Calculated properties

Dy2Pt2BiSb (space group No. 115); HSE (remark: doubtful: it includes the strain energy of another functional's geometry); energy of mixing from DyPtSb and DyPtBi in the F-43m structure -469.4 meV/atom